Simulation summary

tetragonal TaTi5Fe2 (space group P-4m2) | EAM (force field) (remark: doubtful: the cell and its end members may not have kept one structure) | mixing energy relative to Ta3Fe and Ti3Fe in the Pm-3n structure: 47.16 meV/atom
orthorhombic TaTi2Fe (space group Ama2) | HSE06 (remark: doubtful: the cells may differ in a second way, such as a distortion that only some of them made, so their differences needn't come from the stated change) | mixing energy relative to Ta3Fe and Ti3Fe in the Pm-3n structure: -72.79 meV/atom